Calculated properties

At the hybrid DFT (HSE06) level, Po₃Y₂ in Fddd shows a calculated direct band gap of 0.94 eV and a calculated E_g^SOC of 0.00 eV.